Calculated properties

| Crystal | Space group | Case | Method | Mean density of states in a window of roughly ±0.4 eV centred on EF [states/eV per atom] |
|---|---|---|---|---|
| Hf₂Si | I4/mcm, #140 | yttrium on the hafnium site, 1 of 16 replaced | WC | 0.561 |
| Ca₂LaAlN | P4/mmm, #123 | - | PBEsol | 0.801 |